{"formula": "ZrWSSe3", "sg": "P3m1", "xc": "GFN1-xTB (tight binding)", "density of states within about 0.2 eV of the Fermi level [states/eV per atom]": 0.193, "shear modulus (Hill average) [GPa]": 21.07, "Young's modulus (Hill average) [GPa]": 55.53, "elastic constant C11 [GPa]": 130.5, "elastic constant C12 [GPa]": 46.92, "elastic constant C13 [GPa]": 15.89}
{"formula": "InAlPSb", "sg": "No. 156", "case": "(11-20)-plane biaxial strain: +0.75%", "xc": "PBEsol", "remark": "without LO-TO splitting", "highest zone-center phonon [cm⁻¹]": 396}